low-density a-InGaZnO4 (ρ = 4.75 g/cm³), Ga atom (with a share of the trapped electrons; neighbours O at 1.82, 1.88 and 1.90 Å; nearest metal Zn at 2.59 Å; 1.62 Å from the defect) at an O vacancy (charge 0; the missing O was bonded to 2 Ga and 1 Zn; nearest metals Zn at 1.3 Å, Ga at 1.6 Å, Ga at 1.7 Å, Ga at 3.5 Å and In at 3.8 Å) | HSE06 ΔSCF on r2SCAN geometries (remark: not checked against measurements; a learned potential made the glass) | Ga 2p BE shift vs. mean Ga BE of the defect-free film -0.33 eV